| Formula | Space group | Functional | C11 [GPa] | C12 [GPa] | C13 [GPa] | C33 [GPa] | C44 [GPa] | C66 [GPa] |
|---|---|---|---|---|---|---|---|---|
| tetragonal Co2NiSc3 | No. 123 | DFT (r2SCAN) | 198 | 64.3 | 59.2 | 194 | 57.7 | 64.1 |